First-principles data

At the ωB97M-V//r²SCAN+rVV10 level, the reaction Ru(dmbd)(CO)3 → Ru(dmbd)(CO)2* + CO (Ru(dmbd)(CO)3 = tricarbonyl(2,3-dimethylbutadiene)ruthenium) on amorphous Al2O3 with 7.2 OH/nm² (1.11 nm² cell) (remark: r2SCAN+rVV10 missed its lab check on barriers; one patch of a glass that a learned potential made; the slab has a lower form) shows an activation barrier from the adsorbed state of 1.46 eV and a transition-state energy relative to the separated reactants of 0.45 eV.
At the r²SCAN+rVV10 level, the reaction Ge-H* + GeH4 → Ge-GeH3* + H2 on Si0.5Ge0.5(100)-(2×1):H (1 H per dimer atom) (1.22 nm² cell) (remark: this method missed its lab check on barriers; one random arrangement of the alloy) shows an activation barrier from the adsorbed state of 2.04 eV and a transition-state energy relative to the separated reactants of 1.83 eV.
According to r²SCAN+rVV10, the etch step HF(g) → F (on 1 Al) + H (on 1 Al and 2 Ru) (HF breaking its H-F bond) on clean RuAl(110) (1.00 nm² cell) (remark: not checked against measurements; r2SCAN+rVV10's magnetism here may be an artefact) has an activation energy from the adsorbed state of 0.25 eV, a transition-state energy relative to the separated reactants of -0.10 eV and an Eb,rev of 1.72 eV.
According to RPBE//r²SCAN+rVV10, the reaction Mo(NMe2)4 → Mo(NMe2)3* + NMe2* (Mo(NMe2)4 = tetrakis(dimethylamido)molybdenum) on Cu (111), bare (0.88 nm² cell) (remark: r2SCAN+rVV10 missed its lab check on barriers; crowded by its periodic images; the saddle may be that of another motion) has an activation barrier from the adsorbed state of 0.45 eV and a transition-state energy relative to the separated reactants of 2.35 eV.
According to HSE06-D3(BJ)//r²SCAN+rVV10, the reaction Si2H6(g) → Si2H5* + H* (dissociative adsorption) at the two atoms of one dimer (bare Si and bare Si) on clean Si0.75Ge0.25(001)-2×1 (2.41 nm² cell) (remark: r2SCAN+rVV10 missed its lab check on barriers; one random arrangement of the alloy) has an activation energy from the adsorbed state of 0.26 eV, a transition-state energy relative to the separated reactants of -0.56 eV, an energy barrier of the reverse step of 2.06 eV and a maximum uphill energy along the reaction pathway, from any state to any later one of 0.26 eV.
At the HSE06-D3(BJ)//r²SCAN+rVV10 level, the etch step (*N)2SiF2 + H2O(g) → (*N)SiF2(OH) + *NH (H2O breaking the Si-N back bond; once the site has reacted with 1 HF; the site also has a dative bond to *NH) on amorphous Si3N4 with 4.3 NH2 and 4.3 NH per nm² (at the Si that starts bonded to F at 1.64, F at 1.68, N at 1.86, N at 1.96 and N at 1.97 Å, whose 1.96 Å bond breaks, 1.16 nm² cell) (remark: r2SCAN+rVV10 missed its lab check on barriers; a barrierless path may exist; a higher saddle may lie on the way; its edge-sharing tetrahedra may be unusually reactive; one patch of a glass that a learned potential made; one site of one small amorphous model; the saddle covers only a later part of the step; the surface is metastable, as it has a lower form) shows an activation energy from the adsorbed state of 1.21 eV and a transition-state energy relative to the separated reactants of 0.52 eV.
According to r²SCAN+rVV10, the reaction C4H10N* + H* → BuNH2 at a full inhibitor layer of butylamine (bound by BuNH2 + OH* → C4H10N* + H2O; 4.2 per nm²) on amorphous HfO2 with 6.7 OH/nm² (1.19 nm² cell) (remark: this method missed its lab check on layers' densities and losses; one patch of a glass that a learned potential made) has an activation barrier of 0.71 eV, an energy of reaction to the adsorbed products of 0.14 eV, a ΔE_rxn (separated products) of 1.07 eV and an E_des of the gaseous product of 0.93 eV.
According to r²SCAN+rVV10, the reaction SiCl2(g) + CH3* → CH2(SiHCl2)* (insertion in a surface bond) at a surface C atom at a step's edge on otherwise hydrogen-covered (0001) face of 4H-SiC with bilayer steps (a neighbouring C bears H, 2.62 nm² cell) (remark: not checked against measurements) has an activation energy from the adsorbed state of 1.98 eV, a transition-state energy relative to the separated reactants of 1.47 eV, an energy barrier of the reverse step of 3.09 eV and a maximum uphill energy along the reaction pathway, from any state to any later one of 1.98 eV.
At the ωB97M-V//r²SCAN+rVV10 level, the reaction O-TaCl4* + GeH4 → O-TaHCl3* + GeH3Cl (ligand swap with a co-reactant; following O-H* + TaCl5 → O-TaCl4* + HCl; the grafted Ta is bonded to one O and one OH of the surface) on low-cristobalite SiO2(101) with 4.9 single silanol groups per square nanometre (1.63 nm² cell) (remark: not checked against measurements) shows an activation energy from the adsorbed state of 1.10 eV, a transition-state energy relative to the separated reactants of 0.79 eV, an Eb,rev referenced to the adsorbed products of 0.47 eV and an overall energy barrier including desorption (largest rise from any state to a later one) of 1.14 eV.
According to RPBE//r²SCAN+rVV10, the etch step CHF3(g) → CHF2 (on 1 Au) + F (on 2 Au) (CHF3 breaking its C-F bond) on bare Au(111) (1.16 nm² cell) (remark: not checked against measurements; a structure isn't fully relaxed) has an activation energy from the adsorbed state of 2.96 eV, a transition-state energy relative to the separated reactants of 3.09 eV, an Eb,rev of 0.90 eV and an effective activation energy Ea,eff (largest uphill climb from any state to a later one) of 3.09 eV.
According to RPBE//r²SCAN+rVV10, the etch step *WF3 + *F → WF4(g) (the W is an adatom, and takes F from the terrace) on W(110) with 3.5 F/nm² on the terrace (1.13 nm² cell) (remark: not checked against measurements) has an activation energy of 0.98 eV and a reverse barrier height referenced to the adsorbed products of 0.78 eV.
According to RPBE//r²SCAN+rVV10, the reaction BH3(g) + H* → BH2* + H2(g) (exchange with a surface group; the two bonds swap partners) at a surface Si atom on H-covered Si(001)-2×1, strained by +1.5% in its plane (2.44 nm² cell) (remark: not checked against measurements; a higher saddle may lie on the way; no saddle was found) has an activation energy from the adsorbed state of 0.60 eV and an overall energy barrier including desorption (largest rise from any state to a later one) of 0.64 eV.
According to HSE06-D3(BJ)//r²SCAN+rVV10, the reaction O-WF5* + H2O → O-WF4(OH)* + HF (co-reactant's ligand exchange; following O-H* + WF6 → O-WF5* + HF; the grafted W is bonded to one O and one OH of the surface) on amorphous InGaZnO4 with 6.9 OH/nm² (1.16 nm² cell) (remark: r2SCAN+rVV10 missed its lab check on barriers; one patch of a glass that a learned potential made) has an activation energy from the adsorbed state of 1.10 eV, a transition-state energy relative to the separated reactants of 0.28 eV and an Eb,rev referenced to the adsorbed products of 0.70 eV.
At the RPBE//r²SCAN+rVV10 level, the ligand transfer F* + BCl3 → Cl* + BFCl2, which hands Cl to a top In atom (originally bonded to 6 F) on InF3(01-12) facet (1.17 nm² cell) (remark: r2SCAN+rVV10 missed its lab check on barriers; a lower path may exist; the saddle may be that of another motion) shows an activation energy from the adsorbed state of 0.03 eV, a transition-state energy relative to the separated reactants of 0.36 eV, a reverse activation energy from an intermediate of 0.88 eV and an overall barrier including desorption (largest rise from any state to a later one) of 0.36 eV.
According to RPBE//r²SCAN+rVV10, the reaction N2H4(g) + H* → N2H3* + H2(g) (exchange with a surface group; the molecule's H atom bonds to the surface group's H atom, and the rest of the molecule stays on the surface) at a surface Ga atom on GaN (10-10) surface, otherwise clean (1.32 nm² cell) (remark: not checked against measurements; the barrier may be largely the molecule's release from another site) has an activation energy from the adsorbed state of 2.03 eV, a transition-state energy relative to the separated reactants of 0.80 eV and an Eb,rev referenced to the adsorbed products of 1.34 eV.
According to optB88-vdW//r²SCAN+rVV10, the reaction Ru(dmbd)(CO)3 → Ru(dmbd)(CO)2* + CO* (Ru(dmbd)(CO)3 = tricarbonyl(2,3-dimethylbutadiene)ruthenium) at a full inhibitor layer of ethanol (bound by EtOH → C2H5O* + ½ H2; 6.7 per nm²), less one molecule per cell, on clean TiN(100) (1.78 nm² cell) (remark: not checked against measurements; its electronic state is in doubt) has an activation barrier from the adsorbed state of 1.95 eV.